First-principles data

At the r²SCAN+rVV10 level, the removal of one surface atom as H2O(g) on fluorinated MgO(111) with a bridging-F density of 13.1 nm⁻² and a HF coverage of 2.2 nm⁻² (0.92 nm² supercell) (remark: not checked against measurements; an upper bound) shows an energy of removal at the most favourable site found, using surface ligands where any are needed of 3.93 eV.
At the harmonic transition-state theory on optB88-vdW//rev-vdW-DF2 level, the dissociation of adsorbed MoOCl$_{4}$ into adsorbed MoOCl$_{3}$ and Cl on O-precovered Mo(110) (10.7 O atoms per nm²) (supercell area of 1.12 nm²) (remark: the same calculation in rev-vdW-DF2 missed its lab check on clean surfaces' barriers; the layer rearranges into a higher form than its reference, and a lower one may exist; an adsorbed state may be short-lived; it may split as it lands; a ligand has nearly left the adsorbed molecule; the layer has a lower arrangement that the search missed; the barrier may be far too high, as the path may not begin at the reactant's lowest pose; a lower path, on which other bonds change too, may exist) shows a common logarithm of the rate constant of the back reaction in s⁻¹ per site, at 300 °C and unit coverages of -4.4.
At the HSE06 ΔSCF on r²SCAN+rVV10 geometries level, a Br atom (in Br3Si; bonded to Si; one of 2 alike) of reacted SiBr4 (split into Br3Si (on O and Zr) and Br (on Zr)) on bare monoclinic ZrO2(-111) (coverage 0.75 per nm²) (remark: its lab check passed, but had no case like this; other products may be lower) shows a Br 3d5/2 binding energy (referenced to the vacuum level of the adsorbate-free surface, calibrated to one measured line) of 75.79 eV.
At the LAK on r²SCAN geometries level, a Ga atom (bonded to 5 O; 3.32 Å from the defect) at an O vacancy holding one H (charge -1; as H on metal; the missing O was bonded to 3 Ga; nearest metals Ga at 1.5 Å, Ga at 1.7 Å, Ga at 2.0 Å, Ga at 3.1 Å and Ga at 3.3 Å) in amorphous Ga2O3 (remark: such values missed their lab check; a learned potential made the glass; metals trap two of the electrons) shows a nuclear quadrupole coupling constant C_Q of ⁷¹Ga of -11.2 MHz.
According to RPBE on r²SCAN geometries, Bi migration by the vacancy mechanism in IrO2 in P42/mnm (on Ir's site, paired with a vacancy of Ir, rich limits set by the pure elements or spontaneous vacancies, ignoring other compounds) (remark: the same calculation in r2SCAN missed its lab check; diffusion in real samples may be far faster) has an activation energy of diffusion with equilibrium vacancies, Ir-rich of 5.89 eV and an activation energy of diffusion with equilibrium vacancies, O-rich of 4.07 eV.
According to B3LYP-D4/C-PCM, Si–Si oxidation in Si(OH)$_{3}$–SiH$_{2}$F (Si cluster model) by CH3COOOH(aq) (stepwise oxidation mechanism, 3 additional explicit waters, etchant concentration 1 mol/L) (remark: this method missed its lab check; a lower path may exist) has a G(top) − G(bottom) at 25 °C for the two points that set the ωB97M-V barrier of 44.3 kJ mol⁻¹.
At the HSE06 at r²SCAN's lattice level, the complex formed by tin replacing hafnium and nitrogen replacing oxygen in monoclinic hafnium dioxide in P2$_{1}$/c (defect charge +2, O site with CN = 3, C1 point symmetry) shows a N-O bond distance at the defect site of 1.381 Å.
At the RPBE on rescaled r²SCAN geometries level, interstitial Cl in RuTi in Pm-3m (most stable site, Cl next to 2 Ru and 4 Ti, Cl taken from HCl with release of H2) (remark: not checked against measurements) shows a solution energy without ZPE correction of 6.04 eV and an E$_{sol}$ incl. r2SCAN ZPE of 6.07 eV.
At the r2SCAN level, silicon (Si) in P6$_{3}$/mmc (hexagonal-diamond structure, in shear on (10-10) along [-12-10], other stresses relaxed) shows an effective elastic constant of the slowest sound wave at shear strain γ = 21% of 10.7 GPa.
According to HSE06, indium replacing aluminum in α-aluminium oxide in R$\bar{3}$c (overall spin moment 1 μB when the defect charge is -1, 0 μB when it is -2) (remark: one charge is never the lowest (negative U); such values missed their lab check) has an emission linewidth at 0 K for hole capture by the -2 charge state of 0.67 eV.
At the HSE06 on r²SCAN geometries level, a Zn atom (bonded to 4 O; 3.59 Å from the defect) at an O vacancy (charge 0; the missing O was bonded to 3 In and 1 Zn; nearest metals In at 1.2 Å, In at 2.2 Å, In at 2.4 Å, Zn at 2.6 Å and In at 3.6 Å) in a-InZnO (In:Zn = 2:1) (remark: such values missed their lab check; a learned potential made the glass; it may ionize in a larger cell) shows a C_Q (e²qQ/h) of ⁶⁷Zn of 22.5 MHz.
At the r²SCAN+rVV10 level, one Ne atom in ZnSnO$_{3}$ in the amorphous state (transition state with closest guest–host pair Ne···Zn at 2.11 Å, in one cell's bottleneck centred 1.04 Å from the nearest atom of the glass without the guest) (remark: a learned potential made the glass; bonds of the glass change; the gas only turns or shifts at the saddle) shows a net atomic charge on Ne (Bader) of -0.05 e, a greatest distance moved by any atom of the glass of 1.24 Å, a glass-network distortion energy ΔE$_{dist}$ of 1.27 eV and a residual deformation energy of the host after guest removal of 0.25 eV.
At the RPBE level, F diffusion along the Σ17 (530)[001] symmetric tilt grain boundary in bcc W (remark: the same calculation in r2SCAN missed its lab check) shows a F interstitial migration barrier along [001] of 0.55 eV and a F interstitial migration barrier along [3$\bar{5}$0] of 1.61 eV.
At the G0W0@ωB97X-D3(BJ)//ωB97X-D3(BJ) level, gaseous SiCl (name: chlorosilylidyne radical) (remark: not checked against measurements) shows an IE of occupied level 7, numbered from the top with degenerate levels merged of 16.5 eV and an IE of occupied level 8, numbered from the top with degenerate levels merged of 25.6 eV.
According to rev-vdW-DF2, an ordered monolayer of the carboxylic acid C12H25NO2 (R-COOH → RCOO* + ½ H2, R = 11-aminoundecyl) on bare Cu(100) (remark: not checked against measurements; a small difference, which magnifies errors) has a ΔE per added molecule (3.94 → 4.51 molecules/nm², ΔE < 0 favorable) of -1.9 eV and a ΔE per added molecule (4.51 → 5.26 molecules/nm², ΔE < 0 favorable) of -2.1 eV.
According to r²SCAN molecular dynamics, one impact of a neutral 25 eV Ar atom on α-cristobalite SiO$_{2}$(101) with 2.4 –O–Si(CH₃)₃ and 2.4 OH per nm² (incident along the normal, on a line that passes 1.79 Å from H 0.4 Å above the top and 1.19 Å from H 0.1 Å below the top, slab at 0 K, depths below the host's highest atom, negative above it) (remark: one trajectory, not a mean) has a projectile depth in the 368.7 fs snapshot of -3.06 Å.